compound	symmetry	case	theory	remark	result	experimental value
N₃Ti₅V	Cmmm, #65	Fe atom occupying a vanadium lattice site, 1 out of 4	HSE12	-	largest spin moment on one atom 3.374 μB	-
Ba₂O₇PV	Cm, #8	neutral missing O atom (site 2 of 5), calculated in a cell of 33 atoms	GW (G0W0 from r2SCAN)	-	computed widest gap near the Fermi level 5.502 eV; computed gap between filled and empty levels 5.502 eV	-
Ag2CdGeSe3Te	Cm	-	HSE06	-	volume 28.0 Å³/atom	-
Ag₂MnPd₉	P4/mmm, #123	-	PBEsol	-	density of states within about 0.4 eV of the Fermi level 0.941 states/eV per atom; spin polarisation near the Fermi level 3.70 %; largest spin moment on one atom 3.906 μB	-
Cl₃SnTl	R3c, #161	S atom occupying a Cl lattice site, 1 out of 18	PET-OMat-S (machine-learned potential)	-	substitution energy 1.96 eV	-
Cu₄MgZr	F4̄3m, #216	neutral missing Mg atom, 24-atom simulation cell, with respect to the elemental phases	r2SCAN	-	defect formation energy 1.59 eV	-
Al₅Nb₂Ru₇	P2/m, #10	neutral Nb-on-Al antisite (next to 6 Al and 8 Ru), 28-atom simulation cell, with respect to the elemental phases	mBEEF	doubtful: it includes the strain energy of another functional's geometry	defect formation energy 0.21 eV	-
La₄SSbSe₂	Imma, #74	neutral missing La atom (next to 2 S, 1 Sb and 3 Se), calculated in a cell of 32 atoms	r2SCAN	-	density of states within about 0.4 eV of the Fermi level 0.458 states/eV per atom	-
CoIrSc₂	Fm3̄m, #225	(110) face, film thickness 6.7 Å	BEEF-vdW	-	density of states within about 0.2 eV of the Fermi level 0.850 states/eV per atom; spin polarisation near the Fermi level -33.73 %; largest spin moment on one atom 0.857 μB	-
NiPt₇Sn₈	P3̄m1, #164	-	HSE06	doubtful: it includes the strain energy of another functional's geometry	energy of mixing from PtSn and NiSn in the P63/mmc structure -1.001 meV/atom	-
ordered In₀.₅Al₀.₅P₀.₅Sb₀.₅	R3m, #160	(112̄0) face, film thickness 8.4 Å	HSEsol+SOC	doubtful: it includes the strain energy of another functional's geometry	surface energy 0.42 J/m2	-
paraelectric ISSb	-	neutral interstitial Sb, calculated in a cell of 24 atoms	r2SCAN+D3(BJ)	-	computed widest gap near the Fermi level 0.600 eV; computed gap between filled and empty levels 0.000 eV	undoped ISSb (paraelectric, Pnma): optical gap = 1.95 eV (300 K, optical absorption edge)